Simulation summary

A Ni(i) center in monoclinic HfO2 (P2_1/c) (net spin 1 μB at charge -1 and 0 μB at charge -2) was studied in HISS (remark: one charge is never the lowest (negative U); a lower electronic state was found; such values missed their lab check), where its vertical photoionization energy (electron release from charge -2) equals 2.56 eV.